Calculated properties

dimer-reconstructed clean (100) surface of silicon, p(2×2) with buckled dimers, etch step CF4(g) → CF3 (on 1 Si) + F (on 1 Si) (CF4 breaking its C-F bond), surface unit cell of 1.18 nm² / transition-state theory on r2SCAN+rVV10 (remark: not checked against measurements; a lower path may exist) / log10 of the reaction rate per free site (s⁻¹) from the gas at 1 Torr and 25 °C: -12.6 / log10 of the reaction rate per free site (s⁻¹) from the gas at 1 Torr and 250 °C: -5.9 / log10 of the reaction rate per free site (s⁻¹) from the gas at 1 Torr and 600 °C: -2.1 / log10 of the surface reaction rate constant in s⁻¹ at 25 °C, from the adsorbed state: -5.6 / log10 of the surface reaction rate constant in s⁻¹ at 250 °C, from the adsorbed state: 2.1